First-principles data

AgCoCrO4 [Imma] by r2SCAN → largest spin moment on one atom 2.660 μB
ordered InGa$_{0.5}$Al$_{0.5}$O$_3$ [P$\bar{6}$m2] by MACE-MPA-0 (machine-learned potential) → volume 11.6 Å³/atom